First-principles data

Calculations on Mg-site Ru (Ru_Mg) in MgC2 [P42/mnm, tetragonal] (12.5% Ru doping) with DD-r2SCANH yield a computed widest gap near the Fermi level of 4.071 eV and a computed gap between filled and empty levels of 4.071 eV.
With r²SCAN, we obtain for TbHg [Pm-3m, cubic] a net moment of 3.12 μB/atom.
Calculations on the TaNbMoP3(010) surface [Cm, monoclinic] (9.8 Å thick film) with AM05 yield a computed band gap of 0.00 eV.
Calculations on the inverse Heusler Mn2CoSb(110) surface (6.3 Å thick film) with HSE03 yield a computed band gap of 0.00 eV.
Calculations on the U2Co2In(100) surface [P4/mbm, tetragonal] (7.3 Å thick film) with PBEsol yield a work function of 3.18 eV.
With PBEsol, we obtain for the ZrCuGa(100) surface [Pnma, orthorhombic] (6.5 Å thick film) a surface energy of 2.21 J/m2.
Calculations on NaTaBr6 [C2/m] with r2SCAN+D3(BJ) (remark: doubtful) yield a mean electron mass of 1.36 m_e.
With GAM, we obtain for a neutral Ca-on-Au antisite defect (Ca_Au) in Ca2PtAu [Amm2, orthorhombic] (supercell of 24 atoms) a density of states within about 0.4 eV of the Fermi level of 0.465 states/eV per atom.
Calculations on SnGe3 [P2/m] with r²SCAN yield a lattice constant a of 7.252 Å, a lattice constant b of 4.179 Å, a lattice constant c of 7.257 Å, a density of 5.396 g/cm³, a mean distance to the nearest neighbour of 2.510 Å and a β of the conventional cell of 109.6 °.
Calculations on the (010) surface of Au5Ag4In2 [Pbam] (9.3 Å film) with TASK yield a work function of 4.26 eV.
With DD-r2SCANH, we obtain for Na2PtO3 [C2/m] a computed band gap of 3.63 eV.
With HSE06, we obtain for the (10-10) surface of SrAgCu2Sb2 [P-3m1] (3.8 Å film) (remark: doubtful) a work function of 4.35 eV.
Calculations on a neutral Ga vacancy in Zr10Ga3Sb3 [P-62m] (32-atom cell) with r²SCAN yield a density of states within about 0.4 eV of the Fermi level of 0.677 states/eV per atom.
With HISS, we obtain for KLi2As [R-3m] a computed band gap of 1.34 eV.
Calculations on IrCo4Al5 [Cmmm] with HSE06 yield a density of states within about 0.4 eV of the Fermi level of 0.238 states/eV per atom.
With PET-MAD-S 1.6 (machine-learned potential), we obtain for Te-site Se (Se_Te) in Sn4Sb3Te [Cmmm, orthorhombic] (1 out of 4) a substitution energy of -0.19 eV.